rhombohedral K<sub>4</sub>In<sub>3</sub>RuO<sub>8</sub> (R-3m) was studied in r2SCAN, where its energy above hull equals 48 meV/atom, its cohesive energy equals 4.13 eV/atom and its density equals 5.38 g/cm³. orthorhombic LaVS<sub>3</sub> (Pnma) was studied in r2SCAN, where its field gradient Vzz (La) equals -2.48 ×10²¹ V/m², its field gradient's asymmetry (La) equals 0.90, its quadrupole coupling size (La) equals 12.3 MHz, its highest NQR line (La) equals 2.41 MHz, its field gradient Vzz (V) equals 1.29 ×10²¹ V/m² and its field gradient's asymmetry (V) equals 0.90. Within r2SCAN, Ca2GeO4 (Fddd) is found to have a shear modulus of 44.8 GPa, a Young's modulus of 117 GPa, a Poisson ratio of 0.31, a density of 3.69 g/cm³, a hydrostatic bulk modulus of 100 GPa and a universal anisotropy index of 1.0. Measurements on Ca2GeO4 (α) find a density of 3.62 g/cm³. ScVSn (P4/nmm) was studied in r2SCAN, where its log moment slope with log volume equals 1.53 and its hydrostatic bulk modulus equals 81.5 GPa. Within r2SCAN, LaSiB (P-6m2) is found to have a nearest neighbours (Si–B) of 2.08 Å and a nearest neighbours (La–Si) of 3.11 Å. Within r2SCAN, rhombohedral MgCr<sub>2</sub>SnSe<sub>6</sub> (R3) is found to have an other spins edge below the valence band top of 0.11 eV and an other spins edge above the conduction band bottom of 0.44 eV. Within r2SCAN, cubic YMgZnIn (F-43m) is found to have a states at the Fermi level of 0.25 per eV per atom. monoclinic VNi<sub>3</sub>Ir (Cm) was studied in r2SCAN, where its net magnetic moment equals 0.31 μB per atom.